According to r2SCAN+rVV10, monoclinic (P21/c) ZrO2 with Gd on 6.25% of the cation sites and compensating vacancies on 1.56% of the O sites (clamped to the polar phase's (001) plane at -1% biaxial strain, in its own lowest orientation, one quasi-random Zr30Gd2O63 cell) has a Q_Bader(Gd), mean of 2.19 e, a Q_Bader(Zr), mean of 2.67 e and a Q_Bader(O), mean of -1.34 e.